Computed values

Calculations on Co2Ni7PtPd2 (I4mm) with r2SCAN meta-GGA yield an electronic DOS in a window of about ±0.4 eV centered on the Fermi energy of 1.097 states/eV per atom, a spin polarisation near the Fermi level of -72.11 % and a largest atomic spin magnetic moment of 2.035 Bohr magnetons.
Calculations on a neutral La vacancy in SrLaAuGe (F-43m) (32-atom cell) with DFT (PBEsol) yield an electronic DOS in a window of about ±0.4 eV centered on the Fermi energy of 0.473 states/eV per atom.
With r2SCAN+SOC, we obtain for Sc6PtSn2 (P31m) an electronic DOS in a window of about ±0.4 eV centered on the Fermi energy of 1.121 states/eV per atom.
With DFT (PBEsol), we obtain for a substitutional Si atom (Si_Cr) (14-fold site) in A15 Cr (1-in-32 replacement) an electronic DOS in a window of about ±0.4 eV centered on the Fermi energy of 0.826 states/eV per atom.
With DFT-LDA, we obtain for a neutral Ti antisite on the Al site (Ti_Al) in Ti2Al (P-62m) (36 atoms/cell) an electronic DOS in a window of about ±0.4 eV centered on the Fermi energy of 0.898 states/eV per atom.
With r2SCAN+SOC, we obtain for a neutral missing Hf atom (v_Hf) (site 1 of 2) in Hf2Nb2TiC5 (R3m) (40 atoms/cell) an electronic DOS in a window of about ±0.4 eV centered on the Fermi energy of 0.234 states/eV per atom.
Calculations on a Ge substitutional on Al (Ge_Al) in ordered Zr3In0.5Al0.5 (Pm-3) (1-in-4 replacement) with HSE06 hybrid DFT yield an electronic DOS in a window of about ±0.4 eV centered on the Fermi energy of 0.911 states/eV per atom.
Calculations on a Bi substitutional on Cu (Bi_Cu) in Pt7Cu (Fm-3m) (1-in-4 replacement) with MS1 yield an electronic DOS in a window of about ±0.4 eV centered on the Fermi energy of 1.087 states/eV per atom.
Calculations on a neutral missing Cu atom (v_Cu) (next to 4 Cu and 8 Ti) in Ti3AgCu4 (Pmm2) (32 atoms/cell) with r2SCAN meta-GGA yield an electronic DOS in a window of about ±0.4 eV centered on the Fermi energy of 0.783 states/eV per atom.
With DFT (PBEsol), we obtain for a neutral missing Rh atom (v_Rh) (next to 8 Al, 2 Co and 4 Rh) in RuRh3Co2Al6 (P4/mmm) (48 atoms/cell) an electronic DOS in a window of about ±0.4 eV centered on the Fermi energy of 0.405 states/eV per atom, a spin polarisation near the Fermi level of 5.25 %, a net spin magnetisation per cell of 1.565 Bohr magnetons and a largest atomic spin magnetic moment of 0.301 Bohr magnetons.
Calculations on orthorhombic CaNbO3 with OFR2 yield an electronic DOS in a window of about ±0.4 eV centered on the Fermi energy of 0.358 states/eV per atom.
With DFT-LDA, we obtain for a neutral Se antisite on the As site (Se_As) (site 2 of 2) in Y8As4PSe3 (R-3m) (32 atoms/cell) an electronic DOS in a window of about ±0.4 eV centered on the Fermi energy of 0.319 states/eV per atom.
Calculations on AgCu3V4O12 (Im-3) with r2SCAN meta-GGA (remark: doubtful: a missing or small moment may come from starting with too little spin, or none) yield an electronic DOS in a window of about ±0.4 eV centered on the Fermi energy of 0.378 states/eV per atom.
Calculations on a neutral Sc antisite on the In site (Sc_In) in ScIn (P4/mmm) (32 atoms/cell) with r2SCAN+rVV10 yield an electronic DOS in a window of about ±0.4 eV centered on the Fermi energy of 0.863 states/eV per atom.
With DFT (PBEsol), we obtain for Sr4CaB3PN5 (Pm) (intermediate pair configuration) an electronic DOS in a window of about ±0.4 eV centered on the Fermi energy of 0.070 states/eV per atom.
With BEEF-vdW, we obtain for Cd substituting for Pd (next to 6 Ag, 4 Pd and 2 Sn) in Pd3Ag2Sn (C2/m) (1 in 18) an electronic DOS in a window of about ±0.4 eV centered on the Fermi energy of 0.311 states/eV per atom.